Simulation summary

At the harmonic transition-state theory on rev-vdW-DF2 level, CH3CH2C(O)CHCHCHCH* + O* -> CH3CH2C(O)CHCHCHC* + OH* on Ru (0001) (remark: this method missed its lab check on barriers) shows a common logarithm of the rate constant of the forward reaction in s⁻¹ per site, at 200 °C and unit coverages of -1.9, a common logarithm of the rate constant of the forward reaction in s⁻¹ per site, at 300 °C and unit coverages of 0.8, a common logarithm of the rate constant of the forward reaction in s⁻¹ per site, at 400 °C and unit coverages of 2.6 and a base-10 logarithm of the per-site reverse rate constant in s⁻¹ at 300 °C and unit coverages of 3.9. At the harmonic transition-state theory on rev-vdW-DF2 level, the elementary step cyclo[CCCH(O)CHCHCH]* → cyclo[CCCCH(O)CHCH]* + H* on the Mo(321) surface (remark: this method missed its lab check on barriers) shows a lg(k_fwd/s⁻¹) at 200 °C of 4.7, a lg(k_fwd/s⁻¹) at 300 °C of 6.2, a lg(k_fwd/s⁻¹) at 400 °C of 7.2 and a base-10 logarithm of the per-site reverse rate constant in s⁻¹ at 300 °C and unit coverages of 4.9.